Calculated properties

Calculations on (cyclopentadienyl)trimethoxohafnium adsorbed on methylated amorphous SiO<sub>2</sub> with 2.8 × 10¹⁴ Si-CH<sub>3</sub>/cm² and 1.4 × 10¹⁴ OH/cm² (SiOCH model) (1.45 nm² surface unit cell) with HSE06-D3(BJ)//r²SCAN+rVV10 (remark: not checked against measurements; one patch of a glass that a learned potential made; the slab may have a lower form) yield a molecular adsorption energy (negative if bound) of -1.13 eV.

Calculations on bis(cyclopentadienyl)dimethylhafnium adsorbed on a full inhibitor layer of butanal (bound by butanal → C4H7O* + ½ H2; 4.0 per nm²) on bare W(110) slab (1.48 nm² surface unit cell) with rev-vdW-DF2//r²SCAN+rVV10 (remark: not checked against measurements) yield a molecular adsorption energy (negative if bound) of -0.43 eV.

Calculations on HfCl4 adsorbed on a full inhibitor layer of 1,2-ethanedithiol (bound by ethanedithiol + NH2* → C2H5S2* + NH3; 3.4 per nm²), less one molecule per cell, on amorphous Si3N4 with 4.3 NH2 and 4.3 NH per nm² (1.16 nm² cell) with optB88-vdW//r²SCAN+rVV10 (remark: not checked against measurements; one patch of a glass that a learned potential made; the reference layer relaxed to a lower form; the slab has a lower form) yield a molecular adsorption energy (negative if bound) of -1.25 eV.

Calculations on tricarbonyl(1,3-cyclohexadiene)ruthenium adsorbed on a full inhibitor layer of aniline (bound by aniline → C6H6N* + ½ H2; 1.9 per nm²) on bare Ru(0001) (1.57 nm² cell) with rev-vdW-DF2//r²SCAN+rVV10 (remark: not checked against measurements) yield a molecular adsorption energy (negative if bound) of -0.74 eV.

Calculations on bis(ethylcyclopentadienyl)ruthenium adsorbed on a full inhibitor layer of 3-hexyne (bound by hexyne + H* → C6H11*; 2.5 per nm²), less one molecule per cell, on amorphous HfO2 with 6.7 OH per nm² (1.19 nm² cell) with ωB97M-V//r²SCAN+rVV10 (remark: not checked against measurements; crowded by its periodic images; one patch of a glass that a learned potential made) yield a molecular adsorption energy (negative if bound) of -1.16 eV.